Task: estimate the r²SCAN on r²SCAN+rVV10 geometries result for an O atom (bonded to 3 W of the surface; one of 4 alike) of reacted RuO4 (split into Ru (on W) and 4 × O (on W)) on bare W(110) (coverage 0.88 per nm²) (remark: other products may be lower).
Answer: Bader charge of O (ground state) -1.15 e, Bader charge of O (with the core hole, counting its charge) -0.78 e, adsorbate's gain of Bader electrons with the core hole (which overstates the charge transfer) 0.67 and range of the initial-state O 1s shifts over the like atoms (highest less lowest) 0.06 eV